Calculated properties

* anatase TiO2 with 4 Ti replaced by Sb and 1 Ti vacancy per 16 f.u., most stable ordering identified (P1), optimized at zero stress, undistorted anatase axes labeled so that a ≤ b, single-domain state at 0 K and fixed strain: r²SCAN+rVV10 with PBEsol's Born charges and ε∞ (remark: this method missed its lab check) large-signal εr (E ∥ b, ±1 MV/cm) 36.5, induced polarisation along the b axis at 1 MV/cm, in the stiffer sense 3.11 μC cm⁻², charged energy density for a b-axis field of 1 MV/cm with the dielectrically stiffer polarity 1.54 J/cm³, P_ind along b at 1 MV/cm (softer field polarity) 3.17 μC cm⁻², ESD at 1 MV/cm along b (softer bias polarity) 1.58 J/cm³
* 16-formula-unit rock-salt MgO supercell with 1 Ti_Mg and 1 V_Mg, lowest-energy ordering found, stress-free, I4/mmm symmetry, pseudocubic a ≤ b ≤ c, single-domain clamped crystal at 0 K: r²SCAN+rVV10 with PBEsol's Born charges and ε∞ (remark: not checked against measurements; r2SCAN+rVV10 misses the rise in permittivity seen in real (Be,Mg)O films) large-signal εr (E ∥ b, ±1 MV/cm) 12.9, P_ind along b at 1 MV/cm 1.06 μC cm⁻², dielectric energy density at an applied field of 1 MV/cm in the b direction 0.53 J/cm³
* rutile TiO2 with 4 Zn for Ti and 8 Ta for Ti in 12 formula units, lowest arrangement found, stress-free, space group P42/mnm, the ideal rutile cell's axes a ≤ b, single domain at 0 K and fixed strain: DFT-LDA (remark: the same calculation in r2SCAN+rVV10 missed its lab check; undoped rutile TiO2 comes out much too soft) large-signal εr (E ∥ b, ±1 MV/cm) 36.1, P_ind along b at 1 MV/cm 3.10 μC cm⁻², dielectric energy density at an applied field of 1 MV/cm in the b direction 1.55 J/cm³
* coherent, periodic (110) multilayer of perovskite-phase SrTiO3 and SrHfO3, 1 and 3 cation planes in alternation, σ = 0 cell, space group P21, pc a ≤ b, monodomain, clamped, 0 K: r²SCAN+rVV10 with PBEsol's Born charges and ε∞ (remark: not checked against measurements; the cell is polar, so this may be a frozen ferroelectric's response; omits the quantum motion that keeps real SrTiO3 non-polar) secant permittivity along the layer normal between ±1 MV/cm 37.2, change in cross-plane polarization from 0 to 1 MV/cm 3.21 μC cm⁻², energy storage density at 1 MV/cm perpendicular to the layers 1.60 J/cm³
* perovskite (BaZrO3)_8 cell with In occupying 1 and Ta occupying 1 of the Zr positions, lowest-energy ordering found, stress-free, P-1 symmetry, pseudocubic a ≤ b ≤ c, single-domain clamped crystal at 0 K: r²SCAN+rVV10 with PBEsol's Born charges and ε∞ (remark: not checked against measurements; its symmetry isn't settled) large-signal εr (E ∥ b, ±1 MV/cm) 52.5, P_ind along b at 1 MV/cm 4.56 μC cm⁻², dielectric energy density at an applied field of 1 MV/cm in the b direction 2.27 J/cm³
* perovskite SrTiO3 with 1 Na for Sr and 1 Ta for Ti in 8 formula units, one quasi-random cell, stress-free, space group Cm, pseudocubic axes a ≤ b ≤ c, single domain at 0 K and fixed strain: r²SCAN+rVV10 with PBEsol's Born charges and ε∞ (remark: this method missed its lab check; seems to include a switch that may be irreversible; the cell is polar, so this may be a frozen ferroelectric's response; omits the quantum motion that keeps real SrTiO3 non-polar) εr along c between E = −1 and +1 MV/cm 218, electric polarisation induced by a 1 MV/cm field in the less polarisable sense of the c axis 8.30 μC cm⁻², charged energy density at 1 MV/cm along c, in the less polarisable sense 3.80 J/cm³, ΔPc at 1 MV/cm (E ∥ c, softer sense) 30.10 μC cm⁻², stored energy density W at E = 1 MV/cm (E ∥ c, softer sense) 7.49 J/cm³
* a (111) superlattice of perovskite BaTiO3 and BaSnO3, 2 and 2 cation planes in turn, stress-free, space group R-3m, pseudocubic axes a ≤ b ≤ c, single domain at 0 K and fixed strain: DFT-LDA (remark: the same calculation in r2SCAN+rVV10 missed its lab check) secant permittivity along the layer normal between ±1 MV/cm 37.2, change in cross-plane polarization from 0 to 1 MV/cm 3.20 μC cm⁻², energy storage density at 1 MV/cm perpendicular to the layers 1.59 J/cm³
* coherent, periodic (110) multilayer of perovskite-phase CaTiO3 and CaZrO3, 1/1 stacking of cation planes, stress-free, space group P21/c, pseudocubic axes a ≤ b, single domain, 0 K, fixed strain: DFT-LDA (remark: the same calculation in r2SCAN+rVV10 missed its lab check; r2SCAN+rVV10 overestimates undoped CaTiO3's permittivity) secant permittivity along the layer normal between ±1 MV/cm 35.0, change in cross-plane polarization from 0 to 1 MV/cm 3.01 μC cm⁻², energy storage density at 1 MV/cm perpendicular to the layers 1.50 J/cm³